Calculated properties

According to PET-OMat-S (machine-learned potential), Mg2Zn3STe4 [No. 160] has a V/N of 30 Å^3/atom.